Simulation summary

SiH2I2 adsorbed on a bare TiN(100) slab, coverage 0.86 per nm², intact / rev-vdW-DF2 (remark: partly dissociated, with a bond stretched by over 18%) / minimum I-Ti distance between adsorbate I and surface Ti 2.85 Å
SiI4 on the bare (001) surface of TiSi2 in the C54 structure, coverage 0.64 per nm², intact / rev-vdW-DF2 (remark: may include a relaxation of the slab itself; partly dissociated, with a bond stretched by over 18%; the thin slab distorts; the surface is metastable, as it has a lower form; at best metastable, as a reacted form is lower in r2SCAN+rVV10; a bond of the surface opens) / minimum I-Ti distance between adsorbate I and surface Ti 2.76 Å